Computed values

compound & system & theory & remark & result \\
\hline
C on Si's site with added H near the interface of nitrided SiO2 on 4H-SiC(11-20) & 6.8 Å into the 4H-SiC from interface 1 & HSE06 & one site in one model; the passivant doesn't stay bonded at the defect; not checked against measurements & binding energy (positive if bound) relative to a free H atom (charge 0 before and after) 1.50 eV; binding energy (positive if bound) relative to a free H atom (Fermi level at the VBM of 4H-SiC) 2.99 eV; binding energy (positive if bound) relative to a free H atom (Fermi level at mid-gap of 4H-SiC) 1.50 eV \\
N on O's site with added H near the interface of amorphous Al2O3 on amorphous InGaZnO4 & 6.6 Å into the amorphous InGaZnO4 from interface 2 & HISS & one site in one model; includes a wider rearrangement of the stack; the passivant doesn't stay bonded at the defect; not checked against measurements & binding energy (positive if bound) relative to a free H atom (Fermi level at the CBM of amorphous InGaZnO4) 3.01 eV \\
a Si vacancy with added H near the interface of Si4O5N2 on Si(001) & 3.4 Å into the Si from interface 1 & HISS & one site in one model; a nearby site is lower; a lower state of another sort isn't counted; a broken-symmetry spin state; not checked against measurements & binding energy (positive if bound) relative to a free H atom (charge 0 before and after) 3.36 eV; binding energy (positive if bound) relative to a free H atom (Fermi level at mid-gap of Si) 3.36 eV \\
near-interface V_O–H defect in the Al2O3/GaN(0001) stack & 1.1 Å into the amorphous Al2O3 from interface 1, the Ga face, (0001), of GaN against Al2O3 & HISS & one site in one model; includes a wider rearrangement of the stack; a lower structure may be missing; not checked against measurements & binding energy (positive if bound) relative to a free H atom (Fermi level at mid-gap of GaN) 2.68 eV \\
(N_O + H) near the a-SiO2/a-InGaZnO4 interface (model 2) & 6.4 Å into the amorphous InGaZnO4 from interface 1 & HISS & one site in one model; its depth differs with its charge; not checked against measurements & binding energy (positive if bound) relative to a free H atom (charge 0 before and after) 4.48 eV; binding energy (positive if bound) relative to a free H atom (Fermi level at the CBM of amorphous InGaZnO4) 2.74 eV \\
near-interface V_O–H defect in the a-Al2O3/β-Ga2O3(-201) stack & 5.0 Å into the amorphous Al2O3 from interface 1 & HSE06 & one site in one model; a lower structure may be missing; the passivant doesn't stay bonded at the defect; not checked against measurements & binding energy (positive if bound) relative to a free H atom (Fermi level at the VBM of β-Ga2O3) 5.08 eV; binding energy (positive if bound) relative to a free H atom (Fermi level at mid-gap of β-Ga2O3) 2.99 eV \\
N on Si's site with added H near the interface of HfO2 on Si(001) & 1.8 Å into the Si from interface 1, the upper (001) face of Si against HfO2 & r²SCAN & one site in one model; includes a wider rearrangement of the stack; its rebonding leaves an atom further out short of a bond; its depth differs with its charge; not checked against measurements & binding energy (positive if bound) relative to a free H atom (charge -2 before and after) 4.07 eV \\
O vacancy with added H near the amorphous HfO2/amorphous Al2O3 interface & 5.0 Å into the amorphous Al2O3 from interface 1 & r²SCAN & one site in one model; the defect moves or rebonds away from this site; an unsure charge correction; a lower structure may be missing; the passivant doesn't stay bonded at the defect; not checked against measurements & binding energy (positive if bound) relative to a free H atom (charge +2 before and after) -0.58 eV \\
O dangling bond (backed by three Hf) with added H near the interface of amorphous HfO2 on monolayer WS2 & 1.5 Å into the amorphous HfO2 from interface 2 & HSE06+D3(BJ) & one site in one model; the defect moves or rebonds away from this site; a lower structure may be missing; not checked against measurements & binding energy (positive if bound) relative to a free H atom (Fermi level at the VBM of monolayer WS2) 4.62 eV \\
Si dangling bond with N_3 back-bonding and an added H, near the Si3N4-on-GaN(1-100) interface & 5.0 Å into the amorphous Si3N4 from interface 2 & HISS & one site in one model; a lower structure may be missing; a form with H as a separate proton is probably lower; not checked against measurements & binding energy (positive if bound) relative to a free H atom (charge 0 before and after) 3.88 eV; binding energy (positive if bound) relative to a free H atom (Fermi level at the VBM of GaN) 0.00 eV; binding energy (positive if bound) relative to a free H atom (Fermi level at mid-gap of GaN) 2.03 eV \\
near-interface V_O–H defect in the a-SiO2/β-Ga2O3(-201) stack & 1.0 Å into the β-Ga2O3 from interface 1 & HISS & one site in one model; a nearby site is lower; a lower state of another sort isn't counted; the passivant doesn't stay bonded at the defect; includes a wider rearrangement of the stack; its depth differs with its charge; not checked against measurements & binding energy (positive if bound) relative to a free H atom (Fermi level at the VBM of β-Ga2O3) 7.38 eV; binding energy (positive if bound) relative to a free H atom (Fermi level at mid-gap of β-Ga2O3) 4.71 eV \\
oxygen vacancy with an added hydrogen atom near the interface of SiO2 deposited on the polar faces of GaN & 1.4 Å into the amorphous SiO2 from interface 2, the N face, (000-1), of GaN against SiO2 & HSE06 & one site in one model; not checked against measurements & binding energy (positive if bound) relative to a free H atom (charge 0 before and after) 0.81 eV \\